Computed values

We ran r²SCAN+rVV10 on C₁₅H₁₃NO (space group Cc, No. 9) and found that its per-atom electron population of the occupied C(2p) states is 2.8, its centroid of the occupied C 2p PDOS (E_VBM = 0) is -4.98 eV, its per-atom electron population of the occupied H(1s) states is 0.7, its centroid of the occupied H 1s PDOS (E_VBM = 0) is -5.98 eV, its per-atom electron population of the occupied O(2p) states is 4.7 and its centroid of the occupied O 2p PDOS (E_VBM = 0) is -3.65 eV.
We ran DFT (r2SCAN) on Ba₂In(OH)₇ (space group C2/c, No. 15) and found that its per-atom electron population of the occupied Ba(5p) states is 5.9, its centroid of the occupied Ba 5p PDOS (E_VBM = 0) is -9.86 eV, its per-atom electron population of the occupied In(5s) states is 0.6, its centroid of the occupied In 5s PDOS (E_VBM = 0) is -4.59 eV, its per-atom electron population of the occupied In(5p) states is 0.8 and its centroid of the occupied In 5p PDOS (E_VBM = 0) is -3.02 eV.
We ran r²SCAN+U on Pb₂Mn₃(HPO₄)₂(PO₄)₂ (space group P2₁/c, No. 14) and found that its per-atom electron population of the occupied Pb(6s) states is 1.9, its centroid of the occupied Pb 6s PDOS (E_VBM = 0) is -6.18 eV, its per-atom electron population of the occupied Pb(6p) states is 0.8, its centroid of the occupied Pb 6p PDOS (E_VBM = 0) is -4.46 eV, its per-atom electron population of the occupied Mn(3d) states is 5.2 and its centroid of the occupied Mn 3d PDOS (E_VBM = 0) is -2.04 eV.
When TlBa₇(BO₃)₆ (space group R3̄, No. 148) is calculated with DFT (r2SCAN), the per-atom electron population of the occupied B(2p) states is 1.1, the B 2p-band center vs. E_F (occupied states) is -3.87 eV, the per-atom electron population of the occupied O(2p) states is 5.1 and the O 2p-band center vs. E_F (occupied states) is -2.36 eV.
When Ti₃FePt₁₂ (space group P4/mmm, No. 123) is calculated with DFT (r2SCAN), the per-atom electron population of the occupied Ti(3d) states is 2.7, the Ti 3d-band center vs. E_F (occupied states) is -3.30 eV, the per-atom electron population of the occupied Fe(3d) states is 6.3, the Fe 3d-band center vs. E_F (occupied states) is -4.42 eV, the per-atom electron population of the occupied Pt(5d) states is 9.0 and the Pt 5d-band center vs. E_F (occupied states) is -3.93 eV.
We ran r²SCAN+rVV10 on C₈H₇N₃O (space group P2₁/c, No. 14) and found that its per-atom electron population of the occupied N(2p) states is 3.4 and its centroid of the occupied N 2p PDOS (E_VBM = 0) is -5.20 eV.
We ran r²SCAN+U on Ba₃ZnPu₂O₉ (space group P3̄m1, No. 164) and found that its per-atom electron population of the occupied Ba(5p) states is 5.9, its centroid of the occupied Ba 5p PDOS (E_VBM = 0) is -11.27 eV, its per-atom electron population of the occupied Zn(3d) states is 9.9, its centroid of the occupied Zn 3d PDOS (E_VBM = 0) is -4.46 eV, its per-atom electron population of the occupied Pu(6d) states is 1.7 and its centroid of the occupied Pu 6d PDOS (E_VBM = 0) is -3.23 eV.
When ZrTaC₂ (space group R3̄m, No. 166) is calculated with DFT (r2SCAN), the per-atom electron population of the occupied Zr(4d) states is 2.8, the per-atom electron population of the occupied Ta(5d) states is 3.6, the per-atom electron population of the occupied C(2p) states is 3.4 and the C 2p-band center vs. E_F (occupied states) is -3.98 eV.
We ran r²SCAN+U on alpha′-NaV₂O₅ and found that its per-atom electron population of the occupied V(3d) states is 3.0, its centroid of the occupied V 3d PDOS (E_VBM = 0) is -4.48 eV, its per-atom electron population of the occupied O(2p) states is 4.8 and its centroid of the occupied O 2p PDOS (E_VBM = 0) is -4.18 eV.
When Au₁₃Si₂ (space group P1̄, No. 2) is calculated with DFT (r2SCAN), the per-atom electron population of the occupied Au(5d) states is 9.7, the Au 5d-band center vs. E_F (occupied states) is -4.51 eV, the per-atom electron population of the occupied Si(3p) states is 3.0 and the Si 3p-band center vs. E_F (occupied states) is -4.70 eV.
We ran DFT (r2SCAN) on fcc Fe₂₃B₆ and found that its per-atom electron population of the occupied Fe(3d) states is 6.7, its Fe 3d-band center vs. E_F (occupied states) is -2.78 eV, its per-atom electron population of the occupied B(2p) states is 2.9 and its B 2p-band center vs. E_F (occupied states) is -4.42 eV.
We ran DFT (r2SCAN) on CaLaY₂Ru (space group P4/mmm, No. 123) and found that its per-atom electron population of the occupied La(5d) states is 2.4, its La 5d-band center vs. E_F (occupied states) is -1.63 eV, its per-atom electron population of the occupied La(4f) states is 0.2, its La 4f-band center vs. E_F (occupied states) is -1.47 eV, its per-atom electron population of the occupied Y(4d) states is 1.9 and its Y 4d-band center vs. E_F (occupied states) is -1.58 eV.
When Sc₁₂NiIn₃ (space group P4/mmm, No. 123) is calculated with DFT (r2SCAN), the per-atom electron population of the occupied Sc(3d) states is 1.9, the Sc 3d-band center vs. E_F (occupied states) is -1.11 eV, the per-atom electron population of the occupied Ni(3d) states is 8.8, the Ni 3d-band center vs. E_F (occupied states) is -1.77 eV, the per-atom electron population of the occupied In(5s) states is 1.3 and the In 5s-band center vs. E_F (occupied states) is -5.83 eV.
We ran DFT (r2SCAN) on CaPdAsO₆ (space group P312, No. 149) and found that its per-atom electron population of the occupied Pd(4d) states is 7.7, its Pd 4d-band center vs. E_F (occupied states) is -4.11 eV, its per-atom electron population of the occupied As(4s) states is 0.6, its As 4s-band center vs. E_F (occupied states) is -9.14 eV, its per-atom electron population of the occupied As(4p) states is 1.1 and its As 4p-band center vs. E_F (occupied states) is -5.43 eV.
We ran DFT (r2SCAN) on Ba₂Cd(BO₃)₂ (space group C2/m, No. 12) and found that its per-atom electron population of the occupied O(2p) states is 5.2 and its centroid of the occupied O 2p PDOS (E_VBM = 0) is -2.36 eV.
We ran r²SCAN+U on YbCu2Mo3O12 (space group P21/m) and found that its per-atom electron population of the occupied Yb(5d) states is 1.0, its Yb 5d-band center vs. E_F (occupied states) is -5.27 eV, its per-atom electron population of the occupied Yb(4f) states is 13.2, its Yb 4f-band center vs. E_F (occupied states) is -1.61 eV, its per-atom electron population of the occupied Cu(3d) states is 9.4 and its Cu 3d-band center vs. E_F (occupied states) is -3.56 eV.
We ran DFT (r2SCAN) on Zr₆TiRh₅ (space group Immm, No. 71) and found that its per-atom electron population of the occupied Zr(4d) states is 2.9, its Zr 4d-band center vs. E_F (occupied states) is -2.66 eV, its per-atom electron population of the occupied Ti(3d) states is 3.0, its Ti 3d-band center vs. E_F (occupied states) is -1.29 eV, its per-atom electron population of the occupied Rh(4d) states is 8.3 and its Rh 4d-band center vs. E_F (occupied states) is -3.20 eV.
When Na₆(AsF₆)F₆ (space group P1̄, No. 2) is calculated with DFT (r2SCAN), the per-atom electron population of the occupied As(4s) states is 0.6, the centroid of the occupied As 4s PDOS (E_VBM = 0) is -10.69 eV, the per-atom electron population of the occupied As(4p) states is 0.9, the centroid of the occupied As 4p PDOS (E_VBM = 0) is -6.89 eV, the per-atom electron population of the occupied F(2p) states is 5.6 and the centroid of the occupied F 2p PDOS (E_VBM = 0) is -2.48 eV.
When Cs₃V₂Cl₉ (space group P6₃/mmc, No. 194) is calculated with r²SCAN+U+rVV10, the per-atom electron population of the occupied Cs(5p) states is 6.0, the centroid of the occupied Cs 5p PDOS (E_VBM = 0) is -6.77 eV, the per-atom electron population of the occupied V(3d) states is 3.4, the centroid of the occupied V 3d PDOS (E_VBM = 0) is -1.92 eV, the per-atom electron population of the occupied Cl(3p) states is 5.5 and the centroid of the occupied Cl 3p PDOS (E_VBM = 0) is -2.41 eV.
We ran DFT (r2SCAN) on FePt₇Cu₄ (space group C2/m, No. 12) and found that its per-atom electron population of the occupied Fe(3d) states is 6.4, its Fe 3d-band center vs. E_F (occupied states) is -4.15 eV, its per-atom electron population of the occupied Pt(5d) states is 9.1, its Pt 5d-band center vs. E_F (occupied states) is -3.42 eV, its per-atom electron population of the occupied Cu(3d) states is 9.7 and its Cu 3d-band center vs. E_F (occupied states) is -2.54 eV.
We ran DFT (r2SCAN) on Ca₂Rh₃GaSi₄ (space group P4̄m2, No. 115) and found that its per-atom electron population of the occupied Si(3p) states is 2.9 and its Si 3p-band center vs. E_F (occupied states) is -3.61 eV.
When Cu2MgAsSe4 (space group I-42m) is calculated with DFT (r2SCAN), the per-atom electron population of the occupied Cu(3d) states is 9.7, the Cu 3d-band center vs. E_F (occupied states) is -2.29 eV, the per-atom electron population of the occupied As(4s) states is 1.8, the As 4s-band center vs. E_F (occupied states) is -11.43 eV, the per-atom electron population of the occupied As(4p) states is 2.8 and the per-atom electron population of the occupied Se(4p) states is 4.8.
When Ba₂MgAg₃In₄ (space group P4̄m2, No. 115) is calculated with DFT (r2SCAN), the per-atom electron population of the occupied In(5p) states is 2.7 and the In 5p-band center vs. E_F (occupied states) is -1.86 eV.
When C15 UOs₂ is calculated with DFT (r2SCAN), the per-atom electron population of the occupied U(6d) states is 2.9, the U 6d-band center vs. E_F (occupied states) is -3.24 eV, the per-atom electron population of the occupied U(5f) states is 2.9, the U 5f-band center vs. E_F (occupied states) is -0.93 eV, the per-atom electron population of the occupied Os(5d) states is 6.8 and the Os 5d-band center vs. E_F (occupied states) is -3.15 eV.